| Formula | Space group | System | Method | Remark | Result |
|---|---|---|---|---|---|
| Fe interstitial in a-SiO2 | - | charge +1 e, most stable site in each amorphous cell, cell-averaged | r²SCAN | this method missed its lab check; a learned potential made the glass | distance from Fe to its nearest atom 2.06 Å |
| Si (silicon) | Fd-3m, no. 227 | Fe substituting for Si at the 90° Shockley partial, Burgers vector 1/6⟨112⟩, line along ⟨110⟩, glide plane (111), core structure: glide set, with the double-period reconstruction, one defect per 15.4 Å of line | r²SCAN | - | distance from Fe to its nearest atom (at the core, charge -1) 2.31 Å; Löwdin charge of Fe (at the core, charge -1) 0.76 e; Hirshfeld moment of Fe (at the core, charge -1) 2.68 μB; distance of its best site from the core's centre (charge -1) 0.7 Å; excess Voronoi volume of its best site in the clean core (charge -1) 2.2 % |